At the GGA-PBEsol level, BaAg2HfSe2S2 (C2) shows a V/N of 25.5 Å³ per atom.